DFT results

Crystal; Method; Remark; Work of separation [J/m²]
C2/m TaAs2(20-1) on P42/mbc PdSe(100); r2SCAN+rVV10; this method failed a lab check: work of separation; 1.50